DFT results

a-Sn–Zn–Mg–O (22.2 at.% Sn, 10.5 at.% Zn, 6.2 at.% Mg and 61.1 at.% O)
functional: r²SCAN with HSE06's shift
remark: a learned potential made the glass
refractive index at 633 nm: 2.007

a-GeS (atomic ratio Ge:S = 18:82)
functional: r²SCAN+D3
remark: a learned potential made the glass
formation energy: -0.116 eV/atom